Calculated properties

Calculations on F_S in niobium monosulfide (NbS) (P-3m1) (1-in-18 replacement) with HSE06 yield an energy of substitution of -0.40 eV.
With r²SCAN, we obtain for Mo4ReS9Te (Cm) a total magnetic moment per atom of 0.03 μ_B/atom.
Calculations on Sc6Pt4AlGa (C2/m) with r²SCAN yield a volume per atom of 18.9 A^3/atom.
Calculations on Pb_As in BaScAs (P4/nmm) (1-in-8 replacement) with optB88-vdW yield a density of states N(E) averaged over approximately E_F ± 0.4 eV of 1.053 states/eV per atom.